DFT results

At the r²SCAN level, a Zn atom (bonded to 4 O; 4.00 Å from the defect) at an O vacancy (charge 0; the missing O was bonded to 1 Ga and 3 Zn; nearest metals Ga at 1.4 Å, Zn at 1.7 Å, Zn at 2.0 Å, Zn at 2.2 Å and In at 2.9 Å) in a-In–Ga–Zn–O with cation ratio In:Ga:Zn = 1:1:2 (remark: such values missed their lab check; a learned potential made the glass) shows a ⁶⁷Zn quadrupolar coupling constant C_Q of 22.1 MHz and an electric field gradient asymmetry parameter of 0.59.

According to r2SCAN+rVV10, vacancy-compensated Ca-doped HfO2 (monoclinic, P21/c) with 6.25% Ca on cation sites and 3.12% vacancies on O sites (zero external stress, random alloy modelled by one Hf30Ca2O62 SQS) (remark: not checked against measurements) has an average high-frequency dielectric constant ε_∞ of 4.45.

According to ωB97M-V//ωB97X-D3(BJ), gaseous TaEtCl (name: chloro(ethyl)tantalum) (remark: a ground state's spin is unsure) has a tantalum 6s content of the orbital vacated by vertical electron removal of 49 %, a tantalum 5d content of the orbital vacated by vertical electron removal of 45 % and a r_rms of the orbital vacated on vertical ionisation of 1.7 angstrom.

At the r2SCAN+rVV10 level, Si(110):H with one H on every top-layer Si atom, after uptake of 4.8 HCl per nm² (in-plane supercell area: 1.25 nm2) (remark: a rebuilt layer, which a real surface needn't reach) shows a total number of ruptured back bonds in the cell of 6.